{"formula": "tetragonal gold(I) chloride (AuCl)", "sg": "No. 141", "xc": "r2SCAN+rVV10 and r2SCAN", "frequency of the most intense Raman mode [1/cm]": 293, "integrated intensity of the strongest Raman line as a percentage of the total": 88, "Raman efficiency dS/dΩ of the most intense line [×10⁻⁹ per cm per sr]": 860, "Raman scattering efficiency integrated over the whole spectrum [×10⁻⁹ per cm per sr]": 980, "orientationally averaged clamped-ion permittivity": 5.24}
{"formula": "CuAl2-type iron distannide", "case": "at T = 300 K", "xc": "DFT-r2SCAN", "median mean free path Λ of thermal energy carriers [nm]": 34, "thermal-conductivity-weighted median phonon group velocity [km/s]": 2.4, "median heat-carrier lifetime [ps]": 13}
{"formula": "Tutton salt Tl2Mn(SO4)2·6H2O", "xc": "r2SCAN+U+rVV10", "specific isochoric heat capacity c_v at T = 298 K [J/(g K)]": 0.549}
{"formula": "rhombohedral La6UO12", "sg": "No. 148", "case": "electrons", "xc": "HSE06 with spin–orbit coupling", "remark": "The electrons are so heavy that they may hop rather than move in bands, which the calculation assumes", "900 K Seebeck coefficient when doped to 1e+18 carriers per cubic centimeter [μV K⁻¹]": -752, "900 K Seebeck coefficient when doped to 1e+19 carriers per cubic centimeter [μV K⁻¹]": -553, "900 K Seebeck coefficient when doped to 1e+20 carriers per cubic centimeter [μV K⁻¹]": -354, "900 K Seebeck coefficient when doped to 1e+21 carriers per cubic centimeter [μV K⁻¹]": -142}
{"formula": "monoclinic Cs2KRh(CN)6", "sg": "No. 14", "case": "electrons", "xc": "r2SCAN with spin–orbit coupling", "remark": "The electrons are so heavy that they may hop rather than move in bands, which the calculation assumes", "900 K Seebeck coefficient when doped to 1e+18 carriers per cubic centimeter [μV K⁻¹]": -789, "900 K Seebeck coefficient when doped to 1e+19 carriers per cubic centimeter [μV K⁻¹]": -591, "900 K Seebeck coefficient when doped to 1e+20 carriers per cubic centimeter [μV K⁻¹]": -392, "900 K Seebeck coefficient when doped to 1e+21 carriers per cubic centimeter [μV K⁻¹]": -187}
{"formula": "monoclinic Na3GaB4O9", "sg": "No. 11", "case": "at T = 600 K", "xc": "DFT-r2SCAN", "phonon frequency below which 50% of the heat is carried for a grain size of 100 nm [1/cm]": 63, "phonon frequency below which 90% of the heat is carried for a grain size of 100 nm [1/cm]": 215}
{"formula": "T′-phase praseodymium cuprate", "case": "at T = 300 K", "xc": "DFT-r2SCAN", "median v_g of heat-carrying phonons along the κ_max direction [km/s]": 2.5, "τ_median of heat carriers along the axis of largest κ [ps]": 5.6}
{"formula": "orthorhombic germanium monosulfide", "sg": "No. 62", "xc": "r2SCAN with spin–orbit coupling", "undoped a-axis Seebeck coefficient at 600 K [μV K⁻¹]": -650, "undoped a-axis Seebeck coefficient at 900 K [μV K⁻¹]": -438, "intrinsic b-axis thermopower at 600 K [μV K⁻¹]": -406, "intrinsic b-axis thermopower at 900 K [μV K⁻¹]": -183, "undoped c-axis Seebeck coefficient at 600 K [μV K⁻¹]": -558, "undoped c-axis Seebeck coefficient at 900 K [μV K⁻¹]": -449}
{"formula": "orthorhombic Sr2InGaS5", "sg": "No. 36", "xc": "DFT-r2SCAN", "frequency of the strongest IR mode [1/cm]": 200, "I_IR of the strongest band [km/mol]": 555, "IR intensity summed over all modes [km/mol]": 3304, "highest LO frequency of the IR-active modes [1/cm]": 401}
{"formula": "tetragonal HfZrON2", "sg": "No. 107", "case": "holes", "xc": "r2SCAN with spin–orbit coupling", "300 K Seebeck coefficient when doped to 1e+18 carriers per cubic centimeter [μV K⁻¹]": 682, "300 K Seebeck coefficient when doped to 1e+19 carriers per cubic centimeter [μV K⁻¹]": 484, "300 K Seebeck coefficient when doped to 1e+20 carriers per cubic centimeter [μV K⁻¹]": 286, "300 K Seebeck coefficient when doped to 1e+21 carriers per cubic centimeter [μV K⁻¹]": 97}
{"formula": "Ba(OH)I·4H2O", "sg": "P-1", "xc": "r2SCAN+rVV10 and r2SCAN", "frequency of the most intense Raman mode [1/cm]": 2965, "integrated intensity of the strongest Raman line as a percentage of the total": 10, "Raman efficiency dS/dΩ of the most intense line [×10⁻⁹ per cm per sr]": 55, "Raman scattering efficiency integrated over the whole spectrum [×10⁻⁹ per cm per sr]": 530, "orientationally averaged clamped-ion permittivity": 2.69}
{"formula": "monoclinic vanadium dioxyfluoride (VO2F)", "sg": "No. 9", "xc": "DFT-r2SCAN", "specific isochoric heat capacity c_v at T = 298 K [J/(g K)]": 0.723}